{"compound": "AlIn₄As₂Sb₃", "space_group": "Cm", "method": "vdW-DF2", "remark": "doubtful: it includes the strain energy of another functional's geometry", "energy of mixing from In5As2Sb3 and Al5As2Sb3 in the Cm structure [meV/atom]": 7.189}